Relaxed structures from a DFT study of these cases:
- HfCl4 adsorbed on a full inhibitor layer of CF3C2H4SH (bound by CF3C2H4SH → C3H4SF3* + ½ H2; 5.7 per nm²) on bare Ru(0001)
- the reaction [C3H4F3S]* + HfCl4 → Cl* + [C3H4F3S]HfCl3 at a full inhibitor layer of CF3C2H4SH (bound by CF3C2H4SH → C3H4SF3* + ½ H2; 5.7 per nm²) on bare Ru(0001)
- the reaction HfCl4 → HfCl3* + Cl* at a full inhibitor layer of CF3C2H4SH (bound by CF3C2H4SH → C3H4SF3* + ½ H2; 5.7 per nm²) on bare Ru(0001)
- HfCl4 adsorbed on a full inhibitor layer of CF3C2H4SH (bound by CF3C2H4SH → C3H4SF3* + ½ H2; 5.7 per nm²), less one molecule per cell, on bare Ru(0001)
- the reaction [C3H4F3S]* + HfCl4 → Cl* + [C3H4F3S]HfCl3 at a full inhibitor layer of CF3C2H4SH (bound by CF3C2H4SH → C3H4SF3* + ½ H2; 5.7 per nm²), less one molecule per cell, on bare Ru(0001)
- the reaction HfCl4 → HfCl3* + Cl* at a full inhibitor layer of CF3C2H4SH (bound by CF3C2H4SH → C3H4SF3* + ½ H2; 5.7 per nm²), less one molecule per cell, on bare Ru(0001)

They can include metastable forms and reference structures, such as a clean host or a free molecule. Learned potentials proposed many of the starting structures, and made any amorphous part.

A slab (C27Cl4F27H36HfRu100S9), relaxed in r2SCAN+rVV10 with the first 50 atoms held:
204
Lattice="13.485 0 0 -6.7425 11.6784 0 0 0 32.5" pbc="T T F"
Ru 0 1.557 6
Ru 2.697 1.557 6
Ru 5.394 1.557 6
Ru 8.091 1.557 6
Ru 10.788 1.557 6
Ru -1.349 3.893 6
Ru 1.348 3.893 6
Ru 4.045 3.893 6
Ru 6.742 3.893 6
Ru 9.439 3.893 6
Ru -2.697 6.229 6
Ru 0 6.229 6
Ru 2.697 6.229 6
Ru 5.394 6.229 6
Ru 8.091 6.229 6
Ru -4.046 8.564 6
Ru -1.349 8.564 6
Ru 1.348 8.564 6
Ru 4.045 8.564 6
Ru 6.742 8.564 6
Ru -5.394 10.9 6
Ru -2.697 10.9 6
Ru 0 10.9 6
Ru 2.697 10.9 6
Ru 5.394 10.9 6
Ru 1.348 0.779 8.126
Ru 4.045 0.779 8.126
Ru 6.742 0.779 8.126
Ru 9.439 0.779 8.126
Ru 12.136 0.779 8.126
Ru 0 3.114 8.126
Ru 2.697 3.114 8.126
Ru 5.394 3.114 8.126
Ru 8.091 3.114 8.126
Ru 10.788 3.114 8.126
Ru -1.349 5.45 8.126
Ru 1.348 5.45 8.126
Ru 4.045 5.45 8.126
Ru 6.742 5.45 8.126
Ru 9.439 5.45 8.126
Ru -2.697 7.786 8.126
Ru 0 7.786 8.126
Ru 2.697 7.786 8.126
Ru 5.394 7.786 8.126
Ru 8.091 7.786 8.126
Ru -4.046 10.121 8.126
Ru -1.349 10.121 8.126
Ru 1.348 10.121 8.126
Ru 4.045 10.121 8.126
Ru 6.742 10.121 8.126
Ru 0.009 1.558 10.229
Ru 5.401 1.562 10.225
Ru 10.793 1.555 10.249
Ru 4.054 3.898 10.246
Ru 9.438 3.896 10.236
Ru -2.703 6.22 10.238
Ru 0.011 6.234 10.24
Ru 2.707 6.235 10.224
Ru 8.093 6.226 10.232
Ru -1.335 8.573 10.244
Ru 6.745 8.561 10.235
Ru -5.403 10.903 10.249
Ru -2.683 10.903 10.239
Ru 0.019 10.907 10.249
Ru 5.399 10.906 10.243
Ru 2.699 1.561 10.258
Ru 8.097 1.551 10.262
Ru -1.35 3.879 10.252
Ru 1.355 3.891 10.254
Ru 6.742 3.885 10.256
Ru 5.391 6.229 10.254
Ru -4.055 8.56 10.252
Ru 1.363 8.579 10.265
Ru 4.042 8.566 10.269
Ru 2.67 10.884 10.291
Ru 1.361 0.79 12.33
Ru 4.022 0.758 12.29
Ru 6.735 0.795 12.303
Ru 9.487 0.791 12.332
Ru 12.138 0.773 12.281
Ru 0.03 3.103 12.322
Ru 2.702 3.115 12.313
Ru 5.408 3.114 12.327
Ru 8.075 3.112 12.328
Ru 10.784 3.119 12.315
Ru 1.318 5.438 12.287
Ru 6.743 5.446 12.266
Ru 9.433 5.446 12.302
Ru -1.323 5.451 12.297
Ru 4.052 5.455 12.315
Ru -2.757 7.747 12.293
Ru -0.023 7.781 12.32
Ru 2.714 7.766 12.329
Ru 5.378 7.766 12.326
Ru 8.097 7.761 12.318
Ru -4.025 10.132 12.299
Ru -1.355 10.084 12.319
Ru 4.089 10.142 12.326
Ru 6.747 10.093 12.305
Ru 1.377 10.142 12.654
S -1.482 8.491 14.031
S 2.707 0.08 14.108
S 10.915 0.084 14.143
S 4.256 4.03 14.128
S 9.493 3.953 14.066
S 0.032 4.644 14.087
S 6.825 8.59 14.055
S 1.903 8.517 14.321
S 0.22 11.474 14.315
H 12.924 0.709 15.334
H 6.14 4.902 15.342
H 4.051 8.878 15.438
H 11.617 1.884 15.55
H 1.943 4.928 15.499
H 8.815 0.787 15.576
C 11.866 0.82 15.58
H 7.365 1.803 15.56
H 2.998 1.89 15.622
C 5.078 4.837 15.593
H -2.586 5.045 15.635
H 4.665 5.846 15.639
H 9.293 5.798 15.573
H -5.026 9.268 15.628
C 3.292 0.841 15.692
H 4.382 0.781 15.668
C 7.731 0.783 15.693
C 9.824 4.849 15.654
C 0.873 5.052 15.676
C 3.008 8.99 15.735
C 7.386 9.1 15.738
H 0.666 6.113 15.832
C -1.387 9.03 15.781
H -1.964 9.954 15.827
H -0.332 9.277 15.913
H 2.808 10.045 15.927
H 6.901 10.059 15.927
H 7.568 7.135 16.64
H 0.759 3.164 16.737
H -1.33 7.06 16.697
H -2.923 7.826 16.738
H 1.603 0.118 16.833
H 5.305 3.072 16.831
H 8.306 3.873 16.838
H -0.724 4.114 16.808
C 0.365 4.179 16.808
H 3.017 7.108 16.829
C -1.851 8.014 16.803
C 7.057 8.084 16.811
C 2.69 0.146 16.896
C 11.489 0.164 16.894
H 9.871 3.062 16.879
C 4.811 4.044 16.855
C 9.383 4.036 16.851
H 5.986 7.886 16.859
C 2.616 8.119 16.921
H 6.174 0.049 17.006
H 10.41 0.142 17.036
C 7.26 0.162 17
H 3.743 3.874 16.991
H 1.531 8.032 16.995
H -3.696 10.798 16.991
H 5.105 10.814 16.952
H 0.945 10.848 17.148
F -0.083 0.995 18.025
F 6.622 5.003 18.041
C 12.052 0.896 18.086
C 0.759 4.744 18.15
C 9.708 4.738 18.145
C 5.289 4.769 18.087
C 3.038 0.852 18.183
C 7.595 0.967 18.228
F 2.53 2.107 18.211
F 7.035 2.199 18.183
F 11.59 2.167 18.153
F 4.703 5.984 18.206
F 9.177 5.982 18.179
C -1.557 8.532 18.196
C 7.483 8.593 18.17
F -4.658 8.75 18.231
F 4.377 0.984 18.334
F -2.44 4.901 18.305
F 2.097 4.915 18.252
F 0.211 5.966 18.337
C 3.071 8.664 18.252
F 4.414 8.816 18.31
F 8.927 1.167 18.366
F -0.227 8.69 18.394
F -2.106 9.752 18.398
F 6.954 9.81 18.432
F 2.548 9.891 18.492
F -2.015 7.719 19.144
F 2.572 0.204 19.248
F 11.743 0.293 19.231
F 0.371 3.965 19.158
F 5.034 4.088 19.201
F 9.255 4.07 19.204
F 7.125 7.773 19.154
F 7.164 0.369 19.338
F 2.708 7.871 19.259
Cl 11.644 3.178 21.472
Cl 9.744 6.429 21.581
Cl 0.028 6.456 21.605
Hf -1.853 5.325 22.302
Cl -1.866 5.238 24.599

A slab (C27Cl4F27H36HfRu100S9), relaxed in r2SCAN+rVV10 with the first 50 atoms held:
204
Lattice="13.485 0 0 -6.7425 11.6784 0 0 0 32.5" pbc="T T F"
Ru 0 1.557 6
Ru 2.697 1.557 6
Ru 5.394 1.557 6
Ru 8.091 1.557 6
Ru 10.788 1.557 6
Ru -1.349 3.893 6
Ru 1.348 3.893 6
Ru 4.045 3.893 6
Ru 6.742 3.893 6
Ru 9.439 3.893 6
Ru -2.697 6.229 6
Ru 0 6.229 6
Ru 2.697 6.229 6
Ru 5.394 6.229 6
Ru 8.091 6.229 6
Ru -4.046 8.564 6
Ru -1.349 8.564 6
Ru 1.348 8.564 6
Ru 4.045 8.564 6
Ru 6.742 8.564 6
Ru -5.394 10.9 6
Ru -2.697 10.9 6
Ru 0 10.9 6
Ru 2.697 10.9 6
Ru 5.394 10.9 6
Ru 1.348 0.779 8.126
Ru 4.045 0.779 8.126
Ru 6.742 0.779 8.126
Ru 9.439 0.779 8.126
Ru 12.136 0.779 8.126
Ru 0 3.114 8.126
Ru 2.697 3.114 8.126
Ru 5.394 3.114 8.126
Ru 8.091 3.114 8.126
Ru 10.788 3.114 8.126
Ru -1.349 5.45 8.126
Ru 1.348 5.45 8.126
Ru 4.045 5.45 8.126
Ru 6.742 5.45 8.126
Ru 9.439 5.45 8.126
Ru -2.697 7.786 8.126
Ru 0 7.786 8.126
Ru 2.697 7.786 8.126
Ru 5.394 7.786 8.126
Ru 8.091 7.786 8.126
Ru -4.046 10.121 8.126
Ru -1.349 10.121 8.126
Ru 1.348 10.121 8.126
Ru 4.045 10.121 8.126
Ru 6.742 10.121 8.126
Ru 0.013 1.56 10.229
Ru 5.4 1.563 10.222
Ru 10.797 1.554 10.239
Ru -1.346 3.879 10.245
Ru 4.056 3.899 10.247
Ru 9.438 3.899 10.231
Ru 0.013 6.236 10.242
Ru 2.706 6.235 10.225
Ru 8.096 6.222 10.246
Ru -1.334 8.573 10.246
Ru 6.748 8.56 10.236
Ru -5.403 10.904 10.248
Ru -2.681 10.904 10.238
Ru 0.019 10.905 10.247
Ru 5.401 10.905 10.242
Ru 2.7 1.562 10.258
Ru 8.097 1.552 10.254
Ru 1.357 3.893 10.256
Ru 6.738 3.885 10.254
Ru -2.705 6.219 10.251
Ru 5.391 6.23 10.256
Ru -4.052 8.558 10.254
Ru 1.364 8.577 10.267
Ru 4.045 8.565 10.268
Ru 2.671 10.88 10.286
Ru 1.365 0.79 12.33
Ru 4.024 0.76 12.289
Ru 6.734 0.792 12.293
Ru 9.491 0.785 12.32
Ru 12.14 0.775 12.274
Ru 0.033 3.102 12.324
Ru 2.702 3.115 12.312
Ru 5.406 3.113 12.329
Ru 8.075 3.103 12.32
Ru 10.782 3.111 12.29
Ru -1.315 5.447 12.299
Ru 1.319 5.439 12.289
Ru 6.738 5.444 12.27
Ru 4.053 5.456 12.314
Ru 9.436 5.461 12.333
Ru -2.75 7.754 12.301
Ru -0.023 7.783 12.324
Ru 2.717 7.768 12.331
Ru 5.383 7.767 12.328
Ru 8.1 7.763 12.324
Ru -4.024 10.134 12.296
Ru -1.353 10.085 12.317
Ru 4.092 10.144 12.324
Ru 6.749 10.094 12.304
Ru 1.379 10.144 12.648
S 9.481 3.869 14.011
S -1.476 8.509 14.046
S 2.71 0.097 14.114
S 10.923 0.07 14.138
S 4.282 4.054 14.144
S 0.028 4.651 14.1
S 6.828 8.599 14.064
S 1.911 8.531 14.321
S 0.225 11.478 14.303
H 12.991 0.572 15.291
H 6.207 4.865 15.339
H 4.06 8.907 15.438
C 11.95 0.787 15.534
H 7.451 1.841 15.466
H 11.804 1.865 15.454
H 1.948 5.05 15.487
H 8.838 0.736 15.555
C 7.754 0.807 15.65
H 2.975 1.951 15.587
C 5.142 4.875 15.583
H 4.79 5.909 15.59
H -5.042 9.363 15.62
C 3.283 0.908 15.68
H 4.374 0.862 15.657
C 0.876 5.144 15.673
C 3.015 9.025 15.729
C 7.373 9.181 15.732
C 9.932 3.882 15.791
H 11.021 3.95 15.797
H 0.632 6.201 15.793
C -1.356 9.103 15.782
H -1.897 10.05 15.802
H -0.291 9.311 15.899
H 2.814 10.083 15.904
H 6.87 10.137 15.883
H 9.577 5.989 15.979
H 9.622 2.929 16.222
H 8.21 4.979 16.485
C 9.297 5.062 16.488
H 7.579 7.256 16.707
H 1.605 0.196 16.844
H 0.813 3.278 16.774
C 0.405 4.288 16.832
H -1.367 7.161 16.752
H -2.928 7.997 16.788
C -1.847 8.137 16.837
C 7.055 8.203 16.843
C 2.692 0.23 16.899
C 11.521 0.235 16.88
H 5.263 3.146 16.883
C 4.814 4.139 16.865
H -0.681 4.207 16.85
H 3.029 7.168 16.866
H 5.987 7.992 16.898
C 2.621 8.177 16.931
H 6.141 0.233 16.978
H 10.437 0.234 16.987
C 7.231 0.277 16.976
H 3.736 4.019 16.977
H 1.536 8.086 17
H -3.686 10.888 17.009
H 5.122 10.89 17.029
H 0.855 10.949 17.18
C 9.744 5.164 17.924
C 12.047 1.057 18.029
F -0.088 1.18 17.983
F 11.558 2.318 18.004
F 7.143 2.394 18.028
F -2.393 5.254 18.007
C 5.286 4.874 18.093
F 6.624 5.089 18.072
C 3.041 0.96 18.173
C 7.618 1.131 18.153
F 2.536 2.216 18.18
C 0.798 4.872 18.167
F 4.72 6.102 18.187
C -1.524 8.683 18.213
C 3.063 8.76 18.249
C 7.472 8.766 18.183
F -4.67 8.947 18.242
F 4.38 1.094 18.325
F 8.959 1.249 18.276
F 2.138 5.033 18.274
F 0.261 6.101 18.344
F 4.406 8.917 18.317
F -0.189 8.835 18.383
F -2.06 9.912 18.396
F 2.537 9.993 18.449
F 6.927 9.984 18.404
F 9.239 6.256 18.514
F 9.379 4.099 18.655
F 11.733 0.524 19.207
F 0.401 4.106 19.182
F 5 4.212 19.211
F -1.967 7.899 19.191
F 7.124 7.977 19.195
F 2.574 0.332 19.25
F 7.15 0.638 19.299
F 2.695 7.998 19.277
Cl -2.166 5.347 21.3
Cl 9.529 2.03 21.413
Cl 7.533 5.241 21.351
Hf 9.465 4.229 22.087
Cl 9.496 4.289 24.385

A slab (C27F27H36Ru100S9), relaxed in r2SCAN+rVV10 with the first 50 atoms held:
199
Lattice="13.485 0 0 -6.7425 11.6784 0 0 0 27.5" pbc="T T F"
Ru 0 1.557 6
Ru 2.697 1.557 6
Ru 5.394 1.557 6
Ru 8.091 1.557 6
Ru 10.788 1.557 6
Ru -1.349 3.893 6
Ru 1.348 3.893 6
Ru 4.045 3.893 6
Ru 6.742 3.893 6
Ru 9.439 3.893 6
Ru -2.697 6.229 6
Ru 0 6.229 6
Ru 2.697 6.229 6
Ru 5.394 6.229 6
Ru 8.091 6.229 6
Ru -4.046 8.564 6
Ru -1.349 8.564 6
Ru 1.348 8.564 6
Ru 4.045 8.564 6
Ru 6.742 8.564 6
Ru -5.394 10.9 6
Ru -2.697 10.9 6
Ru 0 10.9 6
Ru 2.697 10.9 6
Ru 5.394 10.9 6
Ru 1.348 0.779 8.126
Ru 4.045 0.779 8.126
Ru 6.742 0.779 8.126
Ru 9.439 0.779 8.126
Ru 12.136 0.779 8.126
Ru 0 3.114 8.126
Ru 2.697 3.114 8.126
Ru 5.394 3.114 8.126
Ru 8.091 3.114 8.126
Ru 10.788 3.114 8.126
Ru -1.349 5.45 8.126
Ru 1.348 5.45 8.126
Ru 4.045 5.45 8.126
Ru 6.742 5.45 8.126
Ru 9.439 5.45 8.126
Ru -2.697 7.786 8.126
Ru 0 7.786 8.126
Ru 2.697 7.786 8.126
Ru 5.394 7.786 8.126
Ru 8.091 7.786 8.126
Ru -4.046 10.121 8.126
Ru -1.349 10.121 8.126
Ru 1.348 10.121 8.126
Ru 4.045 10.121 8.126
Ru 6.742 10.121 8.126
Ru 0.01 1.559 10.23
Ru 5.401 1.562 10.226
Ru 10.793 1.556 10.249
Ru 4.055 3.898 10.246
Ru 9.439 3.897 10.236
Ru -2.703 6.221 10.24
Ru 0.012 6.235 10.241
Ru 2.706 6.235 10.224
Ru 8.093 6.225 10.232
Ru -1.334 8.574 10.244
Ru 6.746 8.561 10.234
Ru -5.403 10.903 10.248
Ru -2.682 10.903 10.239
Ru 5.4 10.906 10.243
Ru 2.7 1.561 10.258
Ru 8.097 1.551 10.262
Ru -1.349 3.878 10.252
Ru 1.356 3.892 10.255
Ru 6.742 3.885 10.256
Ru 5.391 6.228 10.254
Ru -4.053 8.558 10.251
Ru 1.364 8.578 10.265
Ru 4.043 8.567 10.269
Ru 0.019 10.908 10.251
Ru 2.67 10.884 10.291
Ru 1.361 0.79 12.33
Ru 4.023 0.757 12.289
Ru 6.735 0.796 12.305
Ru 9.489 0.79 12.331
Ru 12.139 0.773 12.28
Ru 0.03 3.104 12.324
Ru 2.703 3.115 12.314
Ru 5.408 3.113 12.327
Ru 8.075 3.112 12.327
Ru 10.784 3.119 12.314
Ru 1.319 5.439 12.288
Ru 6.743 5.445 12.266
Ru 9.433 5.447 12.303
Ru -1.322 5.45 12.297
Ru 4.052 5.455 12.315
Ru -2.754 7.748 12.294
Ru -0.023 7.781 12.319
Ru 2.716 7.764 12.33
Ru 5.379 7.765 12.326
Ru 8.099 7.759 12.318
Ru -4.024 10.132 12.298
Ru -1.354 10.084 12.321
Ru 4.089 10.142 12.325
Ru 6.748 10.095 12.304
Ru 1.378 10.142 12.654
S -1.479 8.489 14.035
S 2.708 0.074 14.106
S 10.914 0.091 14.143
S 9.49 3.948 14.066
S 4.256 4.028 14.128
S 0.036 4.645 14.091
S 6.826 8.59 14.052
S 1.905 8.518 14.322
S 0.221 11.471 14.316
H 12.916 0.746 15.327
H 6.144 4.898 15.335
H 4.059 8.878 15.428
H 1.949 4.917 15.502
H 8.823 0.769 15.576
C 11.858 0.84 15.578
H 7.38 1.796 15.562
H 3.047 1.873 15.623
H 11.592 1.9 15.556
C 5.083 4.832 15.59
H -2.598 5.06 15.626
H 4.67 5.841 15.641
H 9.27 5.789 15.576
H -5.023 9.268 15.62
H 4.405 0.731 15.659
C 3.317 0.817 15.689
C 7.739 0.773 15.694
C 9.815 4.847 15.652
C 0.881 5.048 15.682
C 3.017 8.991 15.73
C 7.39 9.097 15.733
H 0.681 6.111 15.838
C -1.381 9.02 15.789
H -1.962 9.941 15.841
H -0.326 9.271 15.918
H 2.819 10.045 15.925
H 6.903 10.054 15.926
H 7.583 7.131 16.631
H 0.757 3.16 16.739
H -1.309 7.049 16.7
H -2.907 7.803 16.746
H 1.616 0.116 16.825
H 5.319 3.066 16.824
H -0.719 4.121 16.818
C 0.37 4.178 16.815
H 3.031 7.108 16.824
C -1.836 7.998 16.809
C 7.067 8.077 16.803
C 2.703 0.132 16.892
C 11.497 0.167 16.887
H 9.893 3.058 16.872
H 8.322 3.861 16.862
C 4.822 4.037 16.851
C 9.398 4.03 16.855
H 5.997 7.874 16.853
C 2.631 8.119 16.918
H 5.119 10.818 16.929
H 6.179 0.046 17.007
H 10.419 0.136 17.039
C 7.265 0.154 17
H 3.755 3.863 16.991
H 1.546 8.032 16.997
H -3.696 10.781 16.992
H 0.945 10.838 17.149
F -0.07 0.991 18.013
F 6.636 4.995 18.035
C 12.066 0.885 18.085
C 9.75 4.734 18.142
C 5.303 4.761 18.083
C 3.051 0.838 18.179
C 7.603 0.957 18.229
F 2.548 2.096 18.203
F 7.046 2.191 18.185
F 11.601 2.152 18.176
C 0.774 4.732 18.159
F 4.717 5.975 18.204
F 9.204 5.971 18.194
C -1.542 8.515 18.203
C 7.493 8.586 18.162
F -4.647 8.739 18.223
C 3.092 8.665 18.245
F 4.39 0.966 18.333
F -2.398 4.912 18.258
F 2.116 4.888 18.255
F 4.435 8.821 18.295
F 8.935 1.154 18.366
F 0.243 5.959 18.361
F -0.211 8.687 18.392
F -2.102 9.73 18.41
F 6.969 9.804 18.424
F 2.567 9.89 18.488
F 7.133 7.768 19.146
F 2.579 0.195 19.244
F 11.769 0.263 19.223
F 0.384 3.95 19.164
F 5.05 4.078 19.197
F 9.337 4.062 19.215
F -1.984 7.697 19.153
F 7.17 0.36 19.339
F 2.738 7.872 19.255

A slab (C27F27H36Ru100S9), relaxed in r2SCAN+rVV10 with the first 50 atoms held:
199
Lattice="13.485 0 0 -6.7425 11.6784 0 0 0 27.5" pbc="T T F"
Ru 0 1.557 6
Ru 2.697 1.557 6
Ru 5.394 1.557 6
Ru 8.091 1.557 6
Ru 10.788 1.557 6
Ru -1.349 3.893 6
Ru 1.348 3.893 6
Ru 4.045 3.893 6
Ru 6.742 3.893 6
Ru 9.439 3.893 6
Ru -2.697 6.229 6
Ru 0 6.229 6
Ru 2.697 6.229 6
Ru 5.394 6.229 6
Ru 8.091 6.229 6
Ru -4.046 8.564 6
Ru -1.349 8.564 6
Ru 1.348 8.564 6
Ru 4.045 8.564 6
Ru 6.742 8.564 6
Ru -5.394 10.9 6
Ru -2.697 10.9 6
Ru 0 10.9 6
Ru 2.697 10.9 6
Ru 5.394 10.9 6
Ru 1.348 0.779 8.126
Ru 4.045 0.779 8.126
Ru 6.742 0.779 8.126
Ru 9.439 0.779 8.126
Ru 12.136 0.779 8.126
Ru 0 3.114 8.126
Ru 2.697 3.114 8.126
Ru 5.394 3.114 8.126
Ru 8.091 3.114 8.126
Ru 10.788 3.114 8.126
Ru -1.349 5.45 8.126
Ru 1.348 5.45 8.126
Ru 4.045 5.45 8.126
Ru 6.742 5.45 8.126
Ru 9.439 5.45 8.126
Ru -2.697 7.786 8.126
Ru 0 7.786 8.126
Ru 2.697 7.786 8.126
Ru 5.394 7.786 8.126
Ru 8.091 7.786 8.126
Ru -4.046 10.121 8.126
Ru -1.349 10.121 8.126
Ru 1.348 10.121 8.126
Ru 4.045 10.121 8.126
Ru 6.742 10.121 8.126
Ru 0.011 1.556 10.239
Ru 2.697 1.55 10.232
Ru 5.396 1.557 10.238
Ru 1.348 3.898 10.244
Ru 6.75 3.888 10.25
Ru 9.438 3.897 10.237
Ru -2.696 6.221 10.244
Ru 2.703 6.232 10.22
Ru 5.393 6.231 10.25
Ru 8.1 6.227 10.236
Ru -4.046 8.552 10.243
Ru 6.747 8.564 10.235
Ru -5.401 10.905 10.249
Ru -2.687 10.9 10.232
Ru 0.025 10.907 10.249
Ru 5.397 10.906 10.239
Ru 8.09 1.556 10.255
Ru 10.796 1.556 10.252
Ru -1.349 3.887 10.252
Ru 4.036 3.901 10.252
Ru 0.006 6.237 10.258
Ru -1.327 8.566 10.269
Ru 1.359 8.58 10.252
Ru 4.041 8.565 10.261
Ru 2.669 10.882 10.284
Ru 1.324 0.759 12.326
Ru 4.03 0.796 12.289
Ru 6.727 0.779 12.302
Ru 9.471 0.791 12.314
Ru 12.126 0.765 12.292
Ru -0.006 3.117 12.313
Ru 2.695 3.108 12.314
Ru 5.396 3.111 12.309
Ru 8.094 3.108 12.32
Ru 10.792 3.116 12.312
Ru 1.346 5.415 12.303
Ru 9.441 5.449 12.299
Ru -1.323 5.481 12.316
Ru 4.067 5.451 12.318
Ru 6.726 5.453 12.301
Ru -2.695 7.765 12.323
Ru -0.004 7.779 12.33
Ru 2.72 7.758 12.308
Ru 5.378 7.79 12.323
Ru 8.095 7.766 12.316
Ru -4.034 10.123 12.297
Ru -1.39 10.103 12.312
Ru 4.083 10.136 12.322
Ru 6.754 10.101 12.309
Ru 1.331 10.156 12.602
S 9.462 3.94 14.05
S 10.855 0.032 14.122
S 2.738 1.564 14.053
S 0.061 4.629 14.087
S 5.401 4.707 14.086
S 1.573 8.412 14.147
S 6.821 8.591 14.065
S -2.736 9.301 14.061
S 0.196 11.453 14.333
H 12.868 0.473 15.383
H 7.32 1.874 15.444
H 3.501 9.011 15.418
H 4.288 0.523 15.545
H -5.434 10.002 15.514
C 11.814 0.664 15.59
H 8.769 0.857 15.566
H 11.645 1.743 15.573
H -3.078 5.479 15.575
C 7.682 0.866 15.659
C 3.585 1.343 15.688
H 1.628 3.911 15.727
C 9.524 4.845 15.659
C 4.805 5.283 15.737
H 8.631 5.475 15.661
H 4.937 6.368 15.721
C 2.448 8.956 15.699
C 7.26 9.277 15.721
H 4.148 2.267 15.825
C 0.836 4.663 15.763
H 3.739 5.056 15.766
C -2.335 9.462 15.846
H 1.281 5.653 15.859
H -0.879 7.874 15.873
H 2.082 9.963 15.896
H -1.588 10.256 15.898
H 6.371 9.809 16.058
H -2.507 7.358 16.33
C -1.784 8.171 16.412
H -3.243 9.776 16.36
H 8.655 7.797 16.466
H 2.06 0.152 16.656
H -0.648 3.412 16.711
H 2.68 7.055 16.718
C 7.683 8.223 16.724
C 2.6 1.087 16.808
H 8.75 3.212 16.834
C 9.585 3.91 16.846
C -0.186 4.39 16.847
H 6.634 4.769 16.776
H -0.972 5.146 16.832
H 6.957 7.41 16.779
C 11.33 0.009 16.867
H 1.862 1.884 16.882
H 10.507 3.328 16.852
H 5.382 3.538 16.876
C 5.559 4.613 16.866
C 2.203 8.026 16.869
H 4.77 10.613 16.863
H 10.262 0.153 17.013
H 6.079 0.295 16.985
C 7.169 0.324 16.982
H 1.141 7.856 17.043
H 0.767 10.982 17.147
C -1.452 8.327 17.878
F -0.124 0.452 17.993
F 4.113 8.743 18.048
C 12.017 0.561 18.089
C 3.295 0.996 18.146
C 9.512 4.666 18.149
C 2.775 8.589 18.148
C 7.781 8.822 18.11
F -0.6 9.357 18.089
F -4.861 9.886 18.119
C 7.549 1.099 18.213
F 7.084 2.372 18.17
C 0.412 4.406 18.235
C 5.133 5.147 18.213
F -3.04 5.648 18.202
F -2.594 11.62 18.184
F 11.756 1.882 18.251
F 3.788 5.127 18.339
F 8.315 5.277 18.294
F 8.89 1.196 18.376
F 4.043 2.097 18.389
F 1.242 3.357 18.432
F 5.516 6.436 18.369
F -0.845 7.226 18.357
F 2.273 9.814 18.432
F 1.141 5.515 18.454
F 6.591 9.276 18.536
F -2.537 8.551 18.623
F 8.23 7.948 19.01
F 2.442 0.855 19.155
F 9.696 3.879 19.207
F -0.536 4.348 19.173
F 5.645 4.452 19.226
F 2.533 7.806 19.197
F 4.891 11.618 19.202
F 7.055 0.533 19.315
